DFT results

When the B$_{\mathrm{N}}$-Al$_{\mathrm{B}}$ complex in h-boron nitride (at the measured lattice, charge +1, spin 1/2, about Cs symmetry, nucleus: N with 3 B at 1.40 to 1.46 Å, 2.71 Å from the atom with the most spin, mean of 2 alike) is calculated with DFT-HSE06, the l = 1 component of the spin population in the atom's PAW sphere is 0.028 electrons.

When the point defect La$_{\mathrm{Hf}}$ in ferroelectric orthorhombic hafnia (charge +2, spin 3/2, about C1 symmetry, nucleus: O with 3 Hf at 2.08 to 2.30 Å and 1 O at 2.26 Å, 2.79 Å from the atom with the most spin) is calculated with DFT-HSE06 (remark: a lower, rearranged state exists; the ground state is unsure; the defect's images may have set the spin's place; the electron may be partly the host's own), the l = 1 component of the spin population in the atom's PAW sphere is 0.417 electrons.

We ran DFT-HSE06 on vanadium (V, which isn't a vacancy) on Ti's site in tetragonal SrTiO3 (I4/mcm) (charge -1, spin 1, about C1 symmetry, nucleus: O with 1 Ti at 1.88 Å, 1 V at 1.99 Å and 3 Sr at 2.66 to 2.76 Å, 1.99 Å from the atom with the most spin, mean of 2 alike) (remark: some of the distortion may be the host's own) and found that its l = 1 component of the spin population in the atom's PAW sphere is -0.010 electrons.

We ran DFT-HSE06 on the V$_{\mathrm{O}}$-Y$_{\mathrm{Zr}}$ complex in zircon (ZrSiO$_{4}$) (charge 0, spin 1/2, about Cs symmetry, nucleus: O with 1 Si at 1.62 Å, 1 Zr at 2.12 Å and 1 Y at 2.34 Å, 3.53 Å from the atom with the most spin, mean of 2 alike) (remark: this charge is never the stable one) and found that its l = 1 component of the spin population in the atom's PAW sphere is 0.007 electrons.

We ran DFT-HSE06 on Ir on Zn's site in wurtzite ZnO (P63mc) (charge +2, spin 1/2, about Cs symmetry, nucleus: O with 1 Ir at 1.94 Å and 3 Zn at 2.01 to 2.10 Å, 1.94 Å from the atom with the most spin, mean of 2 alike) (remark: sensitive to the k-mesh) and found that its l = 1 component of the spin population in the atom's PAW sphere is 0.080 electrons.

We ran DFT-HSE06 on Li on Al's site next to a vacancy of N in wurtzite AlN (P63mc) (charge +2, spin 1/2, about Cs symmetry, nucleus: N with 3 Al at 1.88 to 1.90 Å and 1 Li at 2.20 Å, with the most spin) and found that its l = 1 component of the spin population in the atom's PAW sphere is 0.467 electrons.

We ran DFT-HSE06 on Ge on Zr's site next to interstitial O in monoclinic ZrO2 (P21/c) (charge +1, spin 1/2, about C1 symmetry, nucleus: O with 1 Ge at 1.86 Å and 2 Zr at 2.08 to 2.19 Å, 3.33 Å from the atom with the most spin) and found that its l = 1 component of the spin population in the atom's PAW sphere is 0.034 electrons.

We ran DFT-HSE06 on the V$_{\mathrm{O}}$-Y$_{\mathrm{Hf}}$ complex in ordered Hf$_{0.5}$Zr$_{0.5}$O$_{2}$ (Pc) (polar orthorhombic phase, Hf and Zr in alternate (001) planes, charge 0, spin 1/2, on the O site with 2 Hf and 1 Zr at a mean 2.11 Å, about C1 symmetry, nucleus: O with 1 Hf at 2.00 Å, 1 Zr at 2.12 Å and 1 Y at 2.24 Å, 3.17 Å from the atom with the most spin) and found that its l = 1 component of the spin population in the atom's PAW sphere is 0.008 electrons.

We ran DFT-HSE06 on the N$_{\mathrm{O}}$-Hf$_{\mathrm{Si}}$ complex in alpha-quartz silicon dioxide (charge +2, spin 1/2, about C1 symmetry, nucleus: O with 1 N at 1.32 Å and 1 Si at 1.74 Å, 1.32 Å from the atom with the most spin) and found that its l = 1 component of the spin population in the atom's PAW sphere is 0.236 electrons.

When the In$_{\mathrm{Ga}}$-Fe$_{\mathrm{Ga}}$ complex in monoclinic gallium(III) oxide (charge 0, spin 5/2, on the Ga site with 6 O at a mean 2.00 Å and the Ga site with 6 O at a mean 2.00 Å, about C1 symmetry, nucleus: O with 3 Ga at 1.86 to 2.07 Å and 1 Fe at 2.10 Å, 2.1 Å from the atom with the most spin) is calculated with DFT-HSE06, the l = 1 component of the spin population in the atom's PAW sphere is 0.057 electrons.

We ran DFT-HSE06 on Y on Ti's site in rutile TiO2 (P42/mnm) (charge 0, spin 1/2, about C1 symmetry, nucleus: O with 3 Ti at 2.11 to 2.17 Å, with the most spin) and found that its l = 1 component of the spin population in the atom's PAW sphere is 0.707 electrons.

When N on O's site next to N on O's site in rutile SnO2 (P42/mnm) (charge +1, spin 1/2, about C1 symmetry, nucleus: O with 3 Sn at 2.06 Å, 3.73 Å from the atom with the most spin) is calculated with DFT-HSE06 (remark: this charge is never the stable one), the l = 1 component of the spin population in the atom's PAW sphere is 0.014 electrons.